Calculated properties

At the level of a mean-field microkinetic model on optB88-vdW//rev-vdW-DF2 (worse than guessing on published processes), thermal ALD of Ru on Ru(10-11) using Ru(DMPD)2 and CH$_3$OH (doses: 10 Pa for 2 s then 100 Pa for 10 s, with 5 s purges, dmpd: 2,4-dimethylpentadienyl) (remark: this model missed its lab check; the model has no sink for the precursor's carbon, so any that stays limits growth; no growth of Ru, with solid C favoured; that may be false, as this functional puts deposition too far uphill) shows a net number of Ru atoms deposited per unit area per cycle at 100 °C of 0.00 atoms/nm², a net number of Ru atoms deposited per unit area per cycle at 200 °C of 0.00 atoms/nm², a net number of Ru atoms deposited per unit area per cycle at 300 °C of 0.00 atoms/nm² and a net number of Ru atoms deposited per unit area per cycle at 400 °C of 0.00 atoms/nm².